Simulation summary

Q: What does HSE06 give for Co incorporated on the Ga sublattice (Co_Ga) in beta-Ga2O3 (Ga sublattice position coordinated by 6 O atoms, mean separation 2.00 Å, total spin magnetization 0 μB (charge state 0), 1 μB (charge state -1), metastable state of the -1 defect) (remark: the spin is unsure; a lower electronic state was found)?
A: The mass-weighted displacement ΔQ between the charge states (0/-1) is 1.93 amu^½ Å and the largest displacement of an atom between the charge states (0/-1) is 0.20 Å.

Q: What does HISS give for the C-F pair (C_Si–F_i) in Si (net magnetization 1 μB (q = 0), 0 μB (q = -1), metastable geometry for q = -1) (remark: one charge is never the lowest (negative U); one charge would lose its carrier to a band)?
A: The mass-weighted displacement ΔQ between the charge states (0/-1) is 2.02 amu^½ Å and the largest displacement of an atom between the charge states (0/-1) is 0.31 Å.

Task: estimate the HISS result for the vacancy-H pair (V_C–H_i) in 4H-SiC (at the k site of C, total magnetic moment 0 μ_B for q = +1 and 1 μ_B for q = 0).
Answer: mass-weighted displacement ΔQ between the charge states (+1/0) 1.26 amu^½ Å and largest displacement of an atom between the charge states (+1/0) 0.26 Å

Task: estimate the HSE06 result for Ca on Hf's site next to interstitial F in monoclinic HfO2 in P21/c (net spin 1 μB at charge -2 and 0 μB at charge -3, in a metastable form at charge -2) (remark: one charge is never the lowest (negative U)).
Answer: mass-weighted displacement ΔQ between the charge states (-2/-3) 3.46 amu^½ Å and largest displacement of an atom between the charge states (-2/-3) 0.23 Å

Task: estimate the HISS result for the C-vacancy pair (C_Si–V_N) in beta-Si3N4 (N sublattice position coordinated by 3 Si atoms, mean separation 1.74 Å, total spin magnetization 0 μB (charge state -1), 1 μB (charge state -2), metastable state of the -1 defect).
Answer: mass-weighted displacement ΔQ between the charge states (-1/-2) 1.02 amu^½ Å and largest displacement of an atom between the charge states (-1/-2) 0.11 Å

Task: estimate the HSE06 result for Hg incorporated on the Al sublattice (Hg_Al) in corundum (Al2O3) (total magnetization (μB): 1 for q = 0, 0 for q = -1).
Answer: mass-weighted displacement ΔQ between the charge states (0/-1) 4.07 amu^½ Å and largest displacement of an atom between the charge states (0/-1) 0.26 Å